| Crystal | Space group | Functional | Result |
|---|---|---|---|
| ZrHfGe4 | Amm2 | r2SCAN | mass density 8.61 g cm⁻³; energy above the lowest-energy combination of other phases -1 meV/atom; crystal binding energy relative to isolated atoms 5.15 eV/atom; N(EF) 0.27 per eV per atom |
| IrSeBr | P-3 | r2SCAN+D4 | mass density 8.75 g cm⁻³ |